- tetragonal (P42/nmc) HfO2 with Eu on 12.5% of the cation sites and compensating vacancies on 3.12% of the O sites, stress-free, one quasi-random Hf28Eu4O62 cell: r2SCAN+rVV10 (remark: the tetragonal cell is distorted, and is tetragonal only on average) mean Z* of Eu 4.04 e, mean Z* of Hf 5.20 e, mean Z* of O -2.61 e